crystal & symmetry & case & theory & result & measured \\
\hline
Zn3NiPt (001) & C2/c, No. 15 & 4.3 Å slab & HSE06 hybrid DFT & work function 4.50 eV & - \\
orthorhombic FeSi2 & - & - & HSE06 hybrid DFT & calculated largest gap near E_F 1.597 eV; calculated gap between the highest occupied and lowest unoccupied levels 1.597 eV & band gap 0.87 eV (direct, optical absorption) \\
La2Au2Al & P4/mbm & neutral La vacancy, 30-atom cell, from the pure elements & DFT (PBEsol) & defect formation energy 2.87 eV & - \\
AlIrSc2 & P4/mmm, No. 123 & - & HSEsol & density of states within about 0.2 eV of the Fermi energy 0.284 states/eV per atom; mean Fermi speed 8.845 10⁵ m/s & - \\